r²SCAN+U+rVV10 shifted to the HSE06 gap run on CdFeCl4 (No. 82) finished: n(E ⊥ c) at 589 nm = 1.81, n (E ∥ c, λ = 589 nm) = 1.82
r²SCAN+rVV10 shifted to the HSE06 gap run on C6H9NO4 (P212121) finished: refractive index for 589 nm light polarised parallel to the a-axis = 1.67, b-axis refractive index at 589 nm = 1.62, n (E ∥ c, λ = 589 nm) = 1.61
r²SCAN+U shifted to the HSE06 gap run on Co2O3 (No. 61) finished: refractive index for 589 nm light polarised parallel to the a-axis = 2.84, b-axis refractive index at 589 nm = 2.90, n (E ∥ c, λ = 589 nm) = 2.84
r²SCAN shifted to the HSE06 gap run on Ba(BF4)F (No. 31) finished: refractive index for 589 nm light polarised parallel to the a-axis = 1.47, b-axis refractive index at 589 nm = 1.46, n (E ∥ c, λ = 589 nm) = 1.47
r²SCAN+U shifted to the HSE06 gap run on Tl2BaFe3F12 (No. 12) finished: principal refractive index at 589 nm (50° from b) = 1.62, principal refractive index at 589 nm (40° from b) = 1.69, refractive index for 589 nm light polarised at an angle of 19° to the a-axis = 1.73
r²SCAN+U shifted to the HSE06 gap run on Mn2VO6 (P42/mnm) finished: n(E ⊥ c) at 589 nm = 2.47, n (E ∥ c, λ = 589 nm) = 3.37
r²SCAN+rVV10 shifted to the HSE06 gap run on CuAlBr4 (No. 112) finished: n(E ⊥ c) at 589 nm = 1.89, n (E ∥ c, λ = 589 nm) = 1.90
r²SCAN+rVV10 shifted to the HSE06 gap run on C14H26CoO6 (P-1) finished: refractive index for 589 nm light polarised at an angle of 52° to the a-axis = 1.52, principal refractive index at 589 nm (34° from b) = 1.67, refractive index for 589 nm light polarised at an angle of 40° to the a-axis = 1.72
r²SCAN shifted to the HSE06 gap run on Ca2TmBiO6 (No. 146) finished: n(E ⊥ c) at 589 nm = 2.06, n (E ∥ c, λ = 589 nm) = 2.03
r²SCAN shifted to the HSE06 gap + SOC run on LaBiSe3 (No. 11) finished: b-axis refractive index at 589 nm = 3.99, refractive index for 589 nm light polarised at an angle of 17° to the a-axis = 4.05, refractive index at 14° from [001] at a wavelength of 589 nm = 4.33
r²SCAN+rVV10 shifted to the HSE06 gap run on C4H6N4 (No. 15) finished: refractive index for 589 nm light polarised at an angle of 14° to the a-axis = 1.55, b-axis refractive index at 589 nm = 1.95, refractive index at 28° from [001] at a wavelength of 589 nm = 2.15
r²SCAN shifted to the HSE06 gap run on Mg2InPaO6 (No. 146) finished: n(E ⊥ c) at 589 nm = 1.96, n (E ∥ c, λ = 589 nm) = 1.94
r²SCAN+rVV10 shifted to the HSE06 gap run on LaAgSnTe3 (P21/m) finished: refractive index for 589 nm light polarised at an angle of 44° to the a-axis = 4.32, b-axis refractive index at 589 nm = 4.63, refractive index at 32° from [001] at a wavelength of 589 nm = 5.01
r²SCAN+rVV10 shifted to the HSE06 gap run on K2In3GaBr6 (No. 12) finished: refractive index for 589 nm light polarised at an angle of 49° to the a-axis = 2.27, b-axis refractive index at 589 nm = 2.27, refractive index at 34° from [001] at a wavelength of 589 nm = 2.28
r²SCAN shifted to the HSE06 gap run on PdCrO4 (No. 63) finished: refractive index for 589 nm light polarised parallel to the a-axis = 3.50, b-axis refractive index at 589 nm = 3.82, n (E ∥ c, λ = 589 nm) = 4.50
r²SCAN+U+rVV10 shifted to the HSE06 gap run on Cs2CaMnBr6 (No. 164) finished: n(E ⊥ c) at 589 nm = 1.81, n (E ∥ c, λ = 589 nm) = 1.82